Simulation summary

FeNiO3 (space group R-3)
functional: LDA
calculated E_gap: 0.0 eV